Calculated properties

PBEsol on rescaled r2SCAN geometries gives a freestanding 0.76-nm-thick (111)-oriented thin film of CoSi (P213) (non-symmetric slab of 12 atomic layers, top terminated by Co at 0.71 Å above the next Si plane, ordered O adsorbate layer at 3 atoms/nm² on that face) (remark: not checked against measurements) an energy of adsorption per oxygen atom from 1/2 O2, negative when bound, neglecting zero-point vibrations of -3.25 eV.

PBEsol on rescaled r2SCAN geometries gives a free-standing 1.19 nm thick (111) film of Au (Fm-3m) (5 atomic layers, with 6.8 O atoms/nm² adsorbed in an ordered layer on the top face) (remark: not checked against measurements; partly reconstructed from the ideal cut) an energy of adsorption per oxygen atom from 1/2 O2, negative when bound, neglecting zero-point vibrations of 0.17 eV.